{"compound": "Ge4STe3", "space_group": "Pm", "method": "optB88-vdW", "remark": "doubtful", "conduction-band effective mass [m₀]": 0.18}
{"compound": "WMo2 intermetallic", "space_group": "#164", "system": "biaxial ε_∥ = +3.6%, (0001) plane", "method": "AM05", "calculated bandgap energy [eV]": 0.00}
{"compound": "α-Zr2N2S", "system": "biaxial ε_∥ = -2.4%, (11-20) plane", "method": "PBEsol", "strain perpendicular to the (11-20) plane [%]": 2.212}
{"compound": "Pb2SnSSe2", "space_group": "Immm", "method": "PET-OMat-S (machine-learned potential)", "lowest zone-centre optic mode frequency (negative when imaginary) [1/cm]": -99.47}